Simulation summary

According to ωB97M-V/SMD//B3LYP-D4 with no outer waters, the aqueous conversion of [WO2(C2O4)(OH)2]²⁻ (distorted octahedral, singlet, ligand bound by 2 carboxyl O) to [WO3(C2O4)]²⁻ (trigonal bipyramidal, singlet, ligand bound by 2 carboxyl O) (balanced by liquid water; ligand, in any protonation state: oxalate) (remark: not checked against measurements) has a standard Gibbs energy change at 25 °C of 14.8 kJ mol⁻¹. At the r2SCAN-D4/SMD//B3LYP-D4 with no outer waters level, the aqueous conversion of [Co(SO4)(OH)(H2O)4]⁻ (octahedral, quartet, ligand bound by 1 sulfuryl O) to [Co(SO4)(OH)(H2O)3]⁻ (trigonal bipyramidal, quartet, ligand bound by 1 sulfuryl O) (balanced by liquid water; ligand, in any protonation state: sulfate) (remark: not checked against measurements) shows a standard Gibbs energy change at 25 °C of 2.8 kJ mol⁻¹. At the PBE0-D3(BJ)/SMD//B3LYP-D4 with no outer waters level, the octahedral-to-trigonal-bipyramidal coordination change from singlet [GaF(OH)(H₂O)₄]⁺ to singlet [GaF(OH)(H₂O)₃]⁺ in water (atom balance closed with H2O(liq)) (remark: not checked against measurements) shows a standard Gibbs energy change at 25 °C of 7.5 kJ mol⁻¹. At the LC-ωPBE-D3(BJ)/SMD//B3LYP-D4 with no outer waters level, the aqueous conversion of [VOCl(OH)(H2O)3]⁺ (distorted octahedral, singlet) to [VOCl(OH)(H2O)2]⁺ (square pyramidal, singlet) (balanced by liquid water) (remark: not checked against measurements) shows a standard Gibbs energy change at 25 °C of 14.9 kJ mol⁻¹. According to r2SCAN-D4/SMD//B3LYP-D4 with no outer waters, the aqueous conversion of [Ru(C6H6O7)(H2O)4]⁺ (octahedral, doublet, ligand bound by 1 alcohol O and 1 carboxyl O, protonated at carboxyl O ×2) to [Ru(C6H6O7)(H2O)3]⁺ (octahedral, doublet, ligand bound by 1 alcohol O and 2 carboxyl O, protonated at carboxyl O ×2) (balanced by liquid water; ligand, in any protonation state: citrate) (remark: not checked against measurements) has a standard Gibbs energy change at 25 °C of -10.0 kJ mol⁻¹. According to ωB97M-V/SMD//B3LYP-D4 with no outer waters, the aqueous conversion of [BF2(OH)(H2O)] (tetrahedral, singlet) to [BF2(OH)] (trigonal planar, singlet) (atom balance closed with H2O(liq)) (remark: not checked against measurements) has a standard Gibbs energy change at 25 °C of 6.5 kJ mol⁻¹. At the r2SCAN-D4/SMD//B3LYP-D4 with no outer waters level, the aqueous conversion of [TeCl(OH)3(H2O)2] (distorted octahedral, singlet) to [TeCl(OH)3(H2O)] (square pyramidal, singlet) (atom balance closed with H2O(liq)) (remark: not checked against measurements) shows a standard Gibbs energy change at 25 °C of -8.9 kJ mol⁻¹. According to ωB97M-V/SMD//B3LYP-D4 with 12 explicit outer waters and a learned potential's vibrations, the aqueous conversion of [TiCl(OH)4(H2O)]⁻ (octahedral, singlet) to [TiOCl(OH)2]⁻ (tetrahedral, singlet) (balanced by liquid water) (remark: not checked against measurements; unsure by about 10 kJ/mol) has a standard Gibbs energy change at 25 °C of 19.0 kJ mol⁻¹.